Calculated properties

| compound | system | theory | remark | solution energy (taking up β-Ga2O3 and giving off rutile TiO2) [eV per Ga] | magnitude of the change on doping in the vacuum-level step [eV] |
|---|---|---|---|---|---|
| a free-standing (101) film of 6 cation layers cut from anatase (I41/amd) TiO2 | 2×1 cell, bare, doped with 2 Ga for Ti and 1 O vacancy per 39 Å² cell, dopants in the middle layers | r2SCAN on r2SCAN+rVV10 geometries | not checked against measurements | 0.923 | 0.05 |